When SrMgAu2Si [I-4m2] is calculated with r²SCAN, the bare Drude plasma energy is 4.70 eV, the smallest eigenvalue of the unscreened plasma frequency tensor is 4.39 eV, the first (lowest) plasmon energy is 10.21 eV, the localized surface plasmon resonance quality factor −ε<sub>1</sub>/ε<sub>2</sub> at 633 nm is 0.22, the solar-weighted absorptance of an optically thick sample is 40 % and the fraction of daylight transmitted by a 10-nm-thick film is 24 %. When Zr2GeAs [R-3m] is calculated with r²SCAN, the bare Drude plasma energy is 4.88 eV, the first (lowest) plasmon energy is 18.04 eV, the solar-weighted absorptance of an optically thick sample is 50 %, the fraction of daylight transmitted by a 10-nm-thick film is 20 %, the spectral width of the hyperbolic regime is 0.00 eV and the ⟨ε<sub>2</sub>^inter⟩ (800–2500 nm) is 9.1. We ran r²SCAN on La2Cu3Ga4Ge [P-4m2] and found that its bare Drude plasma energy is 4.58 eV, its smallest eigenvalue of the unscreened plasma frequency tensor is 3.14 eV, its first (lowest) plasmon energy is 13.49 eV, its localized surface plasmon resonance quality factor −ε<sub>1</sub>/ε<sub>2</sub> at 633 nm is 0.17, its solar-weighted absorptance of an optically thick sample is 40 % and its fraction of daylight transmitted by a 10-nm-thick film is 23 %. We ran r²SCAN on Zr10Ga6C [P-31m] and found that its bare Drude plasma energy is 2.36 eV, its smallest eigenvalue of the unscreened plasma frequency tensor is 1.72 eV, its first (lowest) plasmon energy is 16.93 eV, its solar-weighted absorptance of an optically thick sample is 47 %, its fraction of daylight transmitted by a 10-nm-thick film is 29 % and its spectral width of the hyperbolic regime is 0.00 eV.